Calculated properties

formula & space group & system & method & result \\
\hline
MgYScPt$_{2}$ & I$\bar{4}$m2, No. 119 & (001) plane strained biaxially by +1.5% & revTPSS & density of states within about 0.2 eV of the Fermi level 0.731 states/eV per atom \\
L12 Mg$_{3}$In & Pm$\bar{3}$m, No. 221 & - & DFT-PBEsol & density of states within about 0.2 eV of the Fermi level 0.400 states/eV per atom; mean Fermi velocity 10.60 10⁵ m/s; Drude plasma energy (mean over directions) 7.953 eV; resistivity times mean free path, ρλ (mean over directions) 9.170 10⁻¹⁶ Ω m² \\
La$_{7}$In & Fm$\bar{3}$m, No. 225 & under uniaxial strain of +3% in the [110] direction & MS0 & density of states within about 0.2 eV of the Fermi level 1.254 states/eV per atom; energy relative to the unstrained cell 2.831 meV/atom; uniaxial stress, positive in tension 1.020 GPa \\
SrLa2AlN & P4/mmm & - & optB86b-vdW & density of states within about 0.2 eV of the Fermi level 0.648 states/eV per atom \\